| Compound | Space group | System | Method | Energy of hydrolysis to SbH3 [eV per H₂O] |
|---|---|---|---|---|
| ZnInSbTe | Pmn21 | anion: Sb | r²SCAN+rVV10 | 0.13 |